Computed values

rhombohedral rubidium bismuth sulfide (RbBiS2) (space group R-3m, #166); r2SCAN+rVV10; calculated least direct gap 2.05 eV